Within PBEsol, Pt2Ni3Al5 in C2/m (-1.5% (001) biaxial strain) is found to have a density of states N(E) averaged over approximately EF ± 0.2 eV of 0.385 states/eV per atom, a total energy per atom referenced to zero strain of 6.127 meV/atom and a mean in-plane stress σ∥ (positive = tensile) of -5.242 GPa.